According to DFT-PBEsol, Zr3Ta2C5 [C2/m] has an elastic Debye temperature θ_D of 658.1 K.
According to revTPSS, Al4P3As [P3m1] has a theoretical minimum direct band gap of 2.248 eV.
At the DFT-PBEsol level, the (11-20) surface of trigonal CsYMnBr6 [No. 149] (film 3.5 angstroms in thickness) shows a VBM depth below vacuum of 5.49 eV.
At the DFT (LDA) level, the (110) surface of Ti3FeRh2 [P4/mmm] (4.1 Å film) (remark: doubtful: it includes the strain energy of another functional's geometry) shows a γ_surf of 2.34 J m-2.
At the PBEsol+DMFT level, trigonal CrTiHfN3 [No. 156] (remark: not the ground state) shows a theoretical bandgap of 0.00 eV.
According to DFT-PBEsol, a neutral O vacancy in K2MgC2O6 [R-3m] (33-atom cell) has an average outward movement of the atoms coordinating the defect site of -0.185 Å and a largest atomic shift in the host crystal of 0.195 Å.
According to DFT-PBEsol, Y4PtZn2Al [R-3m] has a near-Fermi-level density of states (DOS, window half-width ≈ 0.4 eV) of 0.587 states/eV per atom.
According to rVV10, substitutional Ge on the N site (Ge_N) in monoclinic CuH6N2Br [No. 15] (1 out of 12) has a ⟨d⟩ from the doped site to its 3 NNs of 1.556 Å and a ΔV_atom/V_atom of 2.665 %.
According to hybrid DFT (HSE06), the (001) surface of tetragonal W6Mo [No. 139] (film 11.0 angstroms in thickness) has a near-Fermi-level density of states (DOS, window half-width ≈ 0.2 eV) of 0.678 states/eV per atom.
At the hybrid DFT (HSE06) level, a neutral Hf-on-Al antisite (Hf_Al) (site 1 of 4) in monoclinic Hf3WAl8 [No. 8] (periodic cell with 36 atoms) shows a near-Fermi-level density of states (DOS, window half-width ≈ 0.4 eV) of 0.388 states/eV per atom.
According to SevenNet-l3i5 (machine-learned potential), monoclinic Sc6Fe3Zn3B2C [No. 12] has a cell volume per atom of 15.9 Å^3/atom.
At the SevenNet-l3i5 (machine-learned potential) level, Ag2Pt2AlGa [Pm] shows a ΔE_f of -0.42 eV atom⁻¹.
At the PBEsol+DMFT level, tetragonal Ti2NiPtAl10 [No. 139] shows a largest local d moment surviving at long times in the paramagnet of 0.215 Bohr magnetons, a highest instantaneous on-site magnetic moment of the d electrons of 1.669 Bohr magnetons and an effective mass enhancement of 1.120.
According to DFT-PBEsol, substitutional Sb on the Si site (Sb_Si) in cubic CsKSiH6 [No. 216] (1 out of 8) has a theoretical max. energy gap near E_F of 1.434 eV and a theoretical energy gap between occupied and unoccupied states of 0.000 eV.
According to PET-OMat-S (machine-learned potential), ZrOsFeSn [P-43m] has a Poisson's ratio (Voigt–Reuss–Hill average) of 0.279, a polycrystalline longitudinal sound velocity of 5.093 km/s, a transverse sound velocity v_t of the polycrystalline aggregate of 2.820 km/s and an elastic Debye temperature θ_D of 368.9 K.
According to BEEF-vdW, Ta2Rh2GaAl [Amm2] has a near-Fermi-level density of states (DOS, window half-width ≈ 0.4 eV) of 0.534 states/eV per atom.